{"formula": "YIr3P2", "sg": "C2/m", "xc": "r2SCAN meta-GGA", "states at the Fermi level [per eV per atom]": 0.20}
{"formula": "B2 YbAg", "xc": "r2SCAN meta-GGA", "states at the Fermi level [per eV per atom]": 1.02}
{"formula": "monoclinic Y₃PtGe₃", "sg": "C2/m", "xc": "r2SCAN meta-GGA", "states at the Fermi level [per eV per atom]": 0.49}
{"formula": "tetragonal ZrMoN", "sg": "P4/nmm", "xc": "r2SCAN meta-GGA", "states at the Fermi level [per eV per atom]": 0.39}
{"formula": "monoclinic La₄Cu₂Sn₅", "sg": "C2/m", "xc": "r2SCAN meta-GGA", "states at the Fermi level [per eV per atom]": 0.36}
{"formula": "rhombohedral Tl₆PaCl₁₂", "sg": "R3̄", "xc": "r2SCAN+rVV10", "states at the Fermi level [per eV per atom]": 0.58}
{"formula": "V4Mn5Ga", "sg": "P4/mmm", "xc": "r2SCAN meta-GGA", "states at the Fermi level [per eV per atom]": 0.35}
{"formula": "orthorhombic Ca₃AgP", "sg": "Pnma", "xc": "r2SCAN+rVV10", "states at the Fermi level [per eV per atom]": 0.54}
{"formula": "orthorhombic Ti₄IrC₂", "sg": "Cmcm", "xc": "r2SCAN meta-GGA", "states at the Fermi level [per eV per atom]": 0.35}
{"formula": "Tl3FeO6", "sg": "Cmc21", "xc": "r2SCAN meta-GGA", "states at the Fermi level [per eV per atom]": 0.040}
{"formula": "orthorhombic DyFe₄Si₂", "sg": "Pnnm", "xc": "r2SCAN meta-GGA", "states at the Fermi level [per eV per atom]": 0.42}
{"formula": "Ti2Zn5Ge", "sg": "Pbam", "xc": "r2SCAN meta-GGA", "states at the Fermi level [per eV per atom]": 0.38}
{"formula": "orthorhombic Sr₂Pd₂Sn", "sg": "Fdd2", "xc": "r2SCAN meta-GGA", "states at the Fermi level [per eV per atom]": 0.090}
{"formula": "orthorhombic NiCuAu₂", "sg": "Cmmm", "xc": "r2SCAN meta-GGA", "states at the Fermi level [per eV per atom]": 0.32}
{"formula": "Y6Ir2Ge", "sg": "Immm", "xc": "r2SCAN meta-GGA", "states at the Fermi level [per eV per atom]": 0.52}
{"formula": "LaIr3Ga4", "sg": "P4/mmm", "xc": "r2SCAN meta-GGA", "states at the Fermi level [per eV per atom]": 0.59}
{"formula": "rhombohedral CuPd₃Se₆", "sg": "R3", "xc": "r2SCAN meta-GGA", "states at the Fermi level [per eV per atom]": 0.48}
{"formula": "Ba2Pd5As4", "sg": "Fmmm", "xc": "r2SCAN meta-GGA", "states at the Fermi level [per eV per atom]": 0.38}
{"formula": "tetragonal YPd₁₄Au", "sg": "P4/mmm", "xc": "r2SCAN meta-GGA", "states at the Fermi level [per eV per atom]": 1.31}
{"formula": "orthorhombic ScMoB₄", "sg": "Immm", "xc": "r2SCAN meta-GGA", "states at the Fermi level [per eV per atom]": 0.31}
{"formula": "monoclinic NbWTe₄", "sg": "Cm", "xc": "r2SCAN+rVV10", "states at the Fermi level [per eV per atom]": 0.38}
{"formula": "hexagonal LiCo₆P₄", "sg": "P6̄m2", "xc": "r2SCAN meta-GGA", "states at the Fermi level [per eV per atom]": 0.34}
{"formula": "tetragonal Pd₂Pt₉Au", "sg": "P4/mmm", "xc": "r2SCAN meta-GGA", "states at the Fermi level [per eV per atom]": 1.55}
{"formula": "orthorhombic ZrCoIn", "sg": "Pmma", "xc": "r2SCAN meta-GGA", "states at the Fermi level [per eV per atom]": 0.53}
{"formula": "hexagonal WCo₂RuP₄", "sg": "P6̄m2", "xc": "r2SCAN meta-GGA", "states at the Fermi level [per eV per atom]": 0.40}
{"formula": "cubic ZrNiCuIn", "sg": "F4̄3m", "xc": "r2SCAN meta-GGA", "states at the Fermi level [per eV per atom]": 0.38}
{"formula": "monoclinic Ba₂SrIn₂Bi₄", "sg": "C2/m", "xc": "r2SCAN+rVV10", "states at the Fermi level [per eV per atom]": 0.20}
{"formula": "tetragonal Mg₂ZnSn", "sg": "P4/mmm", "xc": "r2SCAN meta-GGA", "states at the Fermi level [per eV per atom]": 0.31}
{"formula": "orthorhombic ScMg₃Au₂", "sg": "Pmc2₁", "xc": "r2SCAN meta-GGA", "states at the Fermi level [per eV per atom]": 0.51}
{"formula": "orthorhombic MgAu₈Sn₂", "sg": "Immm", "xc": "r2SCAN meta-GGA", "states at the Fermi level [per eV per atom]": 0.28}
{"formula": "monoclinic Sc₄Ta₂Al₃C₃", "sg": "C2/c", "xc": "r2SCAN meta-GGA", "states at the Fermi level [per eV per atom]": 0.46}
{"formula": "BaCaCu2Ga2", "sg": "P-3m1", "xc": "r2SCAN meta-GGA", "states at the Fermi level [per eV per atom]": 0.66}